Calculated properties

- Cu₃K₂Se₄O₁₂ [P1̄], V(O)× center (site 3 of 6), supercell of 42 atoms: r2SCAN+D4 (remark: doubtful: the moment doesn't fit the electron count, so bands are partly filled on this k-mesh) total magnetic moment per cell 5.733 μ_B, largest local magnetic moment (spin contribution) 0.697 μ_B